Simulation summary

C₁₆H₂₄Cl₄CuN₂ (C2) | r2SCAN+D3(BJ) | formation enthalpy: -0.27 eV/atom
Cl₈F₄K₃Na (I4/mmm) | vdW-DF2 (remark: doubtful: it includes the strain energy of another functional's geometry) | formation enthalpy: -1.79 eV/atom
Mg₃SeTe₃Zn (P3m1) | PET-OMat-S (machine-learned potential) | formation enthalpy: -0.85 eV/atom
Ag₂O (P4₂/mnm) | DFT-PBEsol | formation enthalpy: 0.05 eV/atom; vs measured: Ag2O (Pn-3m): formation enthalpy = -30.6 kJ/mol (298 K)
SeS2 (P-3m1) | HSE06+D3(BJ) (remark: doubtful: it includes the strain energy of another functional's geometry) | formation enthalpy: 0.30 eV/atom
AuCs₃Ge₄ (Pmmn) | DFT-PBEsol | formation enthalpy: -0.30 eV/atom
C4H3BrN2 (P21/c) | r2SCAN+D3(BJ) (remark: doubtful: it includes the strain energy of another functional's geometry) | formation enthalpy: 0.01 eV/atom
Cu3PS4 (I-42m) | rSCAN (remark: doubtful: it includes the strain energy of another functional's geometry) | formation enthalpy: -0.38 eV/atom
C₆H₂₂F₄N₂Sn (P1̄) | HSE06+D3(BJ) (remark: doubtful: it includes the strain energy of another functional's geometry) | formation enthalpy: -0.59 eV/atom
Bi₂GeN (P6₃/mmc) | MACE-MPA-0 (machine-learned potential) | formation enthalpy: 0.60 eV/atom
C₃Nb₂W₂ (C2/m) | rMS-RPBEl (remark: doubtful: it includes the strain energy of another functional's geometry) | formation enthalpy: -0.29 eV/atom
SeTeZr (I2₁2₁2₁) | MACE-MPA-0 (machine-learned potential) | formation enthalpy: -0.79 eV/atom
CoLaPtScZn₄ (Amm2) | DFT-r2SCAN | formation enthalpy: -0.41 eV/atom
Ni₃Pb₄Pt₂ (P3m1) | DFT-HSE06 | formation enthalpy: -0.12 eV/atom
Ag₅Sc₄Zr (P4/mmm) | DFT-HSE06 | formation enthalpy: -0.21 eV/atom
Cu₄InPt (P6̄m2) | MACE-MPA-0 (machine-learned potential) | formation enthalpy: 0.01 eV/atom
SrB2PtO6 (R-3) | DFT-r2SCAN | formation enthalpy: -2.24 eV/atom
InCuAl2O4 (P-6m2) | DFT (LDA) | formation enthalpy: -2.40 eV/atom
Rh₈Ru (I4/mmm) | MS2 (remark: doubtful: it includes the strain energy of another functional's geometry) | formation enthalpy: 0.00 eV/atom
SSeW (C2/m), ordered C2/m structure with 55% unlike-atom pairs | PET-OMAD-S+D3(BJ) (machine-learned potential) | formation enthalpy: -0.80 eV/atom
Br₂I₂K₂Te (Pmmn) | DFT-PBEsol | formation enthalpy: -1.14 eV/atom
GePtSiTi (Pmn2₁) | DFT (LDA) (remark: doubtful: it includes the strain energy of another functional's geometry) | formation enthalpy: -0.53 eV/atom
Pb₃SSn₂Te₄ (C2/m) | rMS-RPBEl (remark: doubtful: it includes the strain energy of another functional's geometry) | formation enthalpy: -0.32 eV/atom
AgSeTl (P4/nmm) | DFT (LDA) | formation enthalpy: -0.17 eV/atom; vs measured: AgSeTl (phase not stated): formation enthalpy = -74.3 kJ/mol (298 K, EMF)